Simulation summary

At the r²SCAN+rVV10 level, La3CuN (No. 127) shows a plasma frequency of 3.17 eV, a rms Fermi velocity of 3.63 ×10⁵ m/s, a resistivity times mean free path of 18.7 ×10⁻¹⁶ Ω m², a lowest plasma frequency of 2.63 eV, a highest plasma frequency of 4.03 eV and a resistivity times mean free path along best axis of 11.6 ×10⁻¹⁶ Ω m². At the DFT (r2SCAN) level, LaY5Al4 (No. 123) shows a resistivity times mean free path along worst axis of 49.2 ×10⁻¹⁶ Ω m². According to DFT (r2SCAN), Mn4InSnC2 (No. 187) has an electrons per atom (filled shells, Sn 5s) of 1.5, a band centre from the Fermi level (filled shells, Sn 5s) of -7.73 eV, an electrons per atom (filled shells, Sn 5p) of 2.8, a band centre from the Fermi level (filled shells, Sn 5p) of -4.30 eV, an electrons per atom (filled shells, C 2p) of 3.4 and a band centre from the Fermi level (filled shells, C 2p) of -5.33 eV. At the r²SCAN shifted to the HSE06 gap level, SnNb3(PO4)6 (No. 146) shows a calculated onset above band gap of 0.01 eV, an onset of direct absorption at 10 per μm of 1.07 eV, a direct absorption at 589 nm of 0.00 per μm and an efficiency of an ideal solar cell 0.5 μm thick by direct absorption of 17.9 %. According to r²SCAN + SOC, NaNbOBr4 (No. 5) has a r2SCAN gap with the coupling of 1.86 eV. According to r²SCAN+rVV10, Ba2La4Sb3N2 (No. 139) has an elastic constant (C11) of 102 GPa, an elastic constant (C12) of 52.1 GPa, an elastic constant (C13) of 25.8 GPa, an elastic constant (C33) of 87.8 GPa, an elastic constant (C44) of 19.5 GPa and an elastic constant (C66) of 47.5 GPa. At the DFT (r2SCAN) level, Y5ZrRh6 (No. 71) shows a formation energy of -0.86 eV/atom. According to DFT (r2SCAN), Mg2NiSn (No. 194) has a calculated band gap with spin-orbit coupling of 0.00 eV. According to r²SCAN+rVV10, VSbF10 (No. 2) has a calculated least direct gap of 3.01 eV and a calculated band gap with spin-orbit coupling of 3.01 eV. According to DFT (r2SCAN), Ba6PdPt2Ag (No. 146) has a calculated band gap with spin-orbit coupling of 0.00 eV. According to r²SCAN+rVV10 shifted to the HSE06 gap, PuO2(SeO3) (P21/m) has an onset of direct absorption at 1 per μm of 3.10 eV, a calculated onset above band gap of 0.09 eV, an onset of direct absorption at 10 per μm of 3.90 eV, a direct absorption at 589 nm of 0.00 per μm and an efficiency of an ideal solar cell 0.5 μm thick by direct absorption of 3.4 %. At the DFT (r2SCAN) level, ordered HfPdAuIn0.5Al0.5 (No. 115) shows a field gradient Vzz (Pd) of 2.30 ×10²¹ V/m², a field gradient's asymmetry (Pd) of 0.80, a quadrupole coupling size (Pd) of 36.8 MHz, a highest NQR line (Pd) of 10.0 MHz, a field gradient Vzz (In) of 1.98 ×10²¹ V/m² and a field gradient's asymmetry (In) of 0.00. At the hybrid DFT (HSE06) level, SiSeS (C2/m) shows a calculated least direct gap of 3.54 eV and a calculated band gap with spin-orbit coupling of 3.15 eV. At the DFT (r2SCAN) level, FeIr4CuGa2 (No. 123) shows a bulk modulus of 255 GPa. At the r²SCAN+rVV10 level, KScP2Se7 (No. 5) shows a quadrupole coupling size (Sc) of 7.35 MHz, a highest NQR line (Sc) of 1.57 MHz, a field gradient Vzz (P) of 2.74 ×10²¹ V/m² and a field gradient's asymmetry (P) of 0.18. Experiment gives Tl2PtCl6 (Fm-3m) a density of 5.76 g/cm³ (290 K). At the r²SCAN+rVV10 level, Tl2PtCl6 (No. 225) shows a shear modulus of 12.0 GPa, a Young's modulus of 31.0 GPa, a Poisson ratio of 0.29, a density of 5.95 g/cm³, a hydrostatic bulk modulus of 24.8 GPa and a universal anisotropy index of 0.41.